Calculated properties

1. damiaoite (In2Pt), Co_In, 1 in 16: r²SCAN (remark: doubtful) substitution energy 1.6 eV
2. NiPtW6 (P4/mmm), Mn_Ni, 1 in 4: r²SCAN substitution energy 0.6 eV
3. GaIn3SSe3, Zn_Ga in a sheet, 1 in 4: PBEsol substitution energy 0.9 eV
4. cubic BaSnO3 (Pm-3m), Zn substituting for Sn, 1 in 8: r²SCAN substitution energy 4.8 eV